At the PBE+D3(BJ) level, ordered MoS1.75Se0.25 (P3m1) (at 2 GPa) shows a mean atomic volume of 17.0 Å3/atom. According to rev-vdW-DF2, SnGe4STe4 (R3m) has an a of 4.192 angstrom, a c-axis lattice parameter of 53.30 angstrom, a crystal density of 5.846 g cm⁻³ and a nearest-neighbor distance averaged over all atoms of 2.833 angstrom. At the DFT-r2SCAN level, PdCuAuSn (Pmm2) (-2.4% biaxial strain in the (100) plane) shows a distance from palladium to the furthest atom in its first coordination sphere of 2.939 angstrom and a perpendicular strain ε⊥ along the (100) normal of 3.039 %. According to DFT (LDA), LaAlGa2O6 (R3) has a mean atomic volume of 10.6 Å3/atom.